DFT results

bare Cu(111) surface, reaction RuO4 → RuO4* (between the inhibitors) at a full inhibitor layer of octylphosphonic acid (bound by OctPO3H2 → PC8H18O3* + ½ H2; 5.4 per nm²), less one molecule per cell,, surface cell area 1.48 nm², p = 10 Pa | transition-state theory on r2SCAN+rVV10 (remark: not checked against measurements; from a constrained structure, not a true saddle; the inhibitors move aside, over an unknown barrier; the reference layer relaxed to a lower form; the top may be a constrained point on the way into the layer; with estimated vibrations) | log10 of net reaction events per site per second at 150 °C, disregarding competing reactions 2.7 | log10 of net reaction events per site per second at 250 °C, disregarding competing reactions 2.3 | log10 of net reaction events per site per second at 350 °C, disregarding competing reactions 2.0
bare c-TaN(100) (distorted), reaction Si(nPr)(OMe)3 → C6H15O3Si* + H* (by C-H scission, on the surface's metal atoms; Si(nPr)(OMe)3 = trimethoxy(propyl)silane), 1.54 nm² supercell | RPBE//r2SCAN+rVV10 (remark: not checked against measurements; a structure isn't fully relaxed; its electronic state is in doubt; the ideal slab's distortion is peculiar to this cell) | reaction energy from the separated reactants to the adsorbed products -0.26 eV
a-Al2O3 with a surface OH coverage of 7.2 per nm², reaction O-H* + Ru(C6H6)(chd) → O-Ru(C6H6)(chd·H)* (Ru(C6H6)(chd) = (benzene)(1,3-cyclohexadiene)ruthenium), 1.11 nm² supercell | optB88-vdW//r2SCAN+rVV10 (remark: not checked against measurements; one patch of a glass that a learned potential made; other bonds change too; the slab has a lower form) | ΔE_r for forming the adsorbed products from the non-interacting reactants, with the surface annealed -1.34 eV
bare TiN(100) slab, reaction [C4H10N]* + Mo(CO)6 → [C4H10N]Mo(CO)5* + CO at a full inhibitor layer of butylamine (bound by BuNH2 → C4H10N* + ½ H2; 5.6 per nm²), less one molecule per cell,, 1.78 nm² supercell | r2SCAN+rVV10 (remark: not checked against measurements) | reaction energy from the separated reactants to the adsorbed products 0.33 eV | reaction energy between isolated reactants and isolated products 0.45 eV
a-HfO2 with a surface OH coverage of 6.7 per nm², H2O adsorbed on a full inhibitor layer of iodoethane (bound by EtI → C2H5* + I*; 1.7 per nm²), 1.19 nm² supercell | r2SCAN+rVV10 (remark: one patch of a glass that a learned potential made) | adsorption-induced dipole moment per cell, positive if its positive end points away from the surface 0.12 e Å | zero-point correction to the adsorption energy, ΔE_ZPE 0.09 eV | harmonic ΔS of adsorption at 250 °C and 1 bar -146 J/(mol K)
bare Ru(0001) surface, reaction Ru(tmm)(CO)3 → Ru(tmm)(CO)2* + CO* (Ru(tmm)(CO)3 = tricarbonyl(trimethylenemethane)ruthenium) at a full inhibitor layer of acetone (bound by acetone → C3H5O* + ½ H2; 4.4 per nm²), 1.57 nm² supercell | r2SCAN+rVV10 (remark: not checked against measurements; the inhibitors move aside, over an unknown barrier; the top may be a constrained point on the way into the layer) | E_TS relative to the separated reactants -0.25 eV | inhibitor-induced shift in transition-state energy (inhibited minus uninhibited surface, each at its best site) 3.69 eV
Mo native oxide, modeled as a-MoO3 with 4.1 OH/nm², MoCl5 adsorbed on a full inhibitor layer of pyridine (bound by pyridine → C5H4N* + H*; 2.0 per nm²), less one molecule per cell,, surface cell area 1.46 nm², p = 10 Pa | transition-state theory on optB88-vdW//r2SCAN+rVV10 (remark: not checked against measurements; its electronic state is in doubt; one patch of a glass that a learned potential made; with estimated vibrations) | log10 of the equilibrium fractional coverage by the intact molecule at 400 °C, ignoring reactions -0.4
bare W(110) surface, reaction Hf(NMe2)4 → Hf(NMe2)3* + NMe2* (Hf(NMe2)4 = tetrakis(dimethylamido)hafnium) at a full inhibitor layer of 1-hexene (bound by BuCHCH2 → C6H11* + ½ H2; 3.4 per nm²), less one molecule per cell,, 1.48 nm² supercell | optB88-vdW//r2SCAN+rVV10 (remark: not checked against measurements) | E_TS relative to the separated reactants 0.80 eV | activation barrier from the adsorbed state 1.96 eV | inhibitor-induced shift in transition-state energy (inhibited minus uninhibited surface, each at its best site) 3.76 eV | reaction energy from the separated reactants to the adsorbed products 0.61 eV
amorphous Si3N4 with 4.3 NH2 and 4.3 NH per nm², reaction [C6H5O]* + Hf(NMe2)4 → NMe2* + [C6H5O]Hf(NMe2)3 (Hf(NMe2)4 = tetrakis(dimethylamido)hafnium) at a full inhibitor layer of phenol (bound by phenol → C6H5O* + H*; 1.7 per nm²), less one molecule per cell,, 1.16 nm² cell, gas at 10 Pa | transition-state theory on HSE06-D3(BJ)//r2SCAN+rVV10 (remark: not checked against measurements; from a constrained structure, not a true saddle; its edge-sharing tetrahedra may be unusually reactive; one patch of a glass that a learned potential made; the slab has a lower form; with estimated vibrations) | log10 of net reaction events per site per second at 150 °C, disregarding competing reactions -7.9 | log10 of net reaction events per site per second at 250 °C, disregarding competing reactions -7.6 | log10 of net reaction events per site per second at 350 °C, disregarding competing reactions -7.3
bare Mo(110) surface, reaction MoF6 → MoF4* + F* + F* at a full inhibitor layer of acetylacetone (enol) (bound by Hacac → C5H7O2* + ½ H2; 3.3 per nm²), 1.54 nm² supercell | r2SCAN+rVV10 (remark: not checked against measurements; the inhibitors move aside, over an unknown barrier) | E_TS relative to the separated reactants -1.48 eV | reaction energy from the separated reactants to the adsorbed products -1.91 eV
dimerized Ge(100)-(2×1) surface saturated with one H atom per dimer atom, reaction Ge-H* + MoCl5 → Ge-Cl* + MoHCl4, 1.28 nm² supercell | r2SCAN+rVV10 (remark: not checked against measurements) | reaction energy from the separated reactants to the adsorbed products -0.79 eV | reaction energy between isolated reactants and isolated products -0.03 eV | energy of desorption of the volatile product 0.76 eV
bare C54-TiSi2(001) slab, reaction Si(nPr)(OMe)3 → C6H15O3Si* + H* (by C-H scission; Si(nPr)(OMe)3 = trimethoxy(propyl)silane), surface cell area 1.57 nm², p = 10 Pa | transition-state theory on rev-vdW-DF2//r2SCAN+rVV10 (remark: this method missed its lab check on sticking probabilities; a lower, reacted state exists; assumes that the H is carried off; includes a rearrangement of the surface; the slab has a lower form) | log10 of net reaction events per site per second at 150 °C, disregarding competing reactions 3.3 | log10 of net reaction events per site per second at 250 °C, disregarding competing reactions 4.2 | log10 of net reaction events per site per second at 350 °C, disregarding competing reactions 4.2 | log10 of net reaction events per site per second at 450 °C, disregarding competing reactions 3.8